DFT results

Compound & Symmetry & System & Method & Shortest Si-C distance (among the unstrained crystal's neighbours, at the highest stress) [Å] & Longest Si-C distance (among the unstrained crystal's neighbours, at the highest stress) [Å] \\
\hline
hexagonal silicon carbide & P6$_3$mc, #186 & wurtzite structure, in shear on (0001) along [2-1-10], other stresses relaxed & r2SCAN & 1.82 & 1.99 \\